crystal & case & theory & remark & result \\
\hline
SiO$_2$ on a 4H-SiC(1-100) substrate & Si atom (bonded to 4 O at 1.59 to 1.65 Å; 3.3 Å from the defect's centre; 2.0 Å into the amorphous SiO2 from the interface) at a Si dangling bond (backed by three C) (charge 0; spin moment 1 μB; 0.4 Å into the 4H-SiC from the interface) in a stack & PBEsol ΔSCF on HSE06 geometries & atoms' shifts narrowly missed their lab check; one small model of the interface; the mean of any spin-split line; the frozen core made Si's shifts 12% too large in test molecules; includes this model's interface dipole & core-level Si 2p binding-energy shift (relative to the mean line inside the 4H-SiC without the defect) 1.83 eV \\
SiO2 on Si(111) (model 2) & Si atom (bonded to 1 O at 1.55 Å and 3 Si at 2.36 to 2.41 Å; 1.5 Å from the defect's centre; 0.7 Å into the Si from the interface) at an O dangling bond (backed by one Si) (charge -1; 0.8 Å into the amorphous SiO2 from the interface) in a stack & HSE06 ΔSCF & atoms' shifts narrowly missed their lab check; one small model of the interface; the frozen core made Si's shifts 12% too large in test molecules & core-level Si 2p binding-energy shift (relative to the same atom without the defect) -1.49 eV \\